[r2SCAN] niobium rhenium oxide (NbReO₆) in R3: density = 5.70 g/cm³, cohesive energy = 6.01 eV/atom
[r2SCAN] niobium rhenium nitride (Nb₃₅ReN₁₈) in Cm, (111̄)-oriented surface: surface energy = 2.74 J/m²
[r²SCAN+rVV10] CaBa₂B₂N₄ in C2/m, (100)-oriented surface: surface energy = 1.18 J/m²
[r²SCAN+rVV10] lanthanum lutetium selenide (LaLuSe₃) in Cmcm: density = 6.90 g/cm³, energy above competing phases = -10 meV/atom, cohesive energy = 5.62 eV/atom
[r²SCAN+rVV10] Na₁₀H(CH₃)(CN₂)₄ in P1̄: formation energy = -0.48 eV per atom
[r2SCAN] TiTaMo in I4mm, (105) surface: surface energy = 2.46 J/m²
[r2SCAN] perovskite CuNdO₃ in Pnma, (001)-oriented surface: surface energy = 1.44 J/m²
[HSE06] Be₇MgSi₈N₁₆ in P1: net magnetic moment = 0.00 μB per atom
[r2SCAN] Heusler Pd2MnSb in Fm-3m: density = 9.69 g/cm³, cohesive energy = 3.94 eV/atom, states at Fermi level = 0.33 per eV per atom
[LDA] lanthanum platinum boride (La₂Pt₅B₂) in P4/mmm, (001)-oriented surface: surface energy = 0.76 J/m²
[LDA] nickel boride (NiB₂) in Pmmn: bulk modulus = 260 GPa
[PBEsol] tin tungsten oxide (Sn₂WO₅) in C2/m: bulk modulus = 32 GPa